First-principles data

[HSE06 on r²SCAN geometries] low-density amorphous InGaZnO4 (5.24 g/cm³), In atom (bonded to 5 O and 1 H; to 6 O without the defect; 2.29 Å from the defect) at an O vacancy holding two H (charge +2; as one H on metal and a hydroxyl; the missing O was bonded to 2 In and 1 Ga; nearest metals Ga at 1.8 Å, In at 2.3 Å, In at 2.4 Å, Ga at 3.2 Å and In at 3.4 Å) (remark: such values missed their lab check, which had only other elements; a learned potential made the glass): ¹¹⁵In C_Q = -158 MHz